Simulation summary

Formula, Symmetry, System, Theory, Remark, Result
CsAgCdSe2, I-4m2, -, DFT (r2SCAN), -, effective mass of electrons 0.20 mₑ
La2AlFeO6, Fm-3m, "(1,1) superlattice", MACE-MPA-0 (machine-learned potential), -, mean atomic volume 11.6 Å3/atom
BaZnBiH, P3m1, -, hybrid DFT (HSE06), -, calculated band-gap energy 0.98 eV
Ba2H2O2BrCl, P3m1, "(1,1) superlattice", DFT (r2SCAN), -, effective mass of electrons 0.42 mₑ
Sn3Pb3SeSTe4, P1, "(2,2) superlattice", BEEF-vdW, -, effective mass of electrons 0.19 mₑ
TaRuCoAl, F-43m, -, DFT (PBEsol), -, density 11.17 g cm⁻³; mean nearest-neighbor separation 2.609 Å; a 6.025 Å; mean Ta–neighbor distance (8 nearest neighbors) 2.609 Å
Ba3STeSe, P2/m, "(1,1) superlattice", DFT (r2SCAN), doubtful, effective mass of electrons 0.41 mₑ
Mg2YSi2, I4/mmm, -, DFT (r2SCAN), -, density 3.206 g cm⁻³; mean nearest-neighbor separation 2.650 Å; a 4.176 Å; lattice parameter c 11.51 Å; mean Si–neighbor distance (5 nearest neighbors) 2.625 Å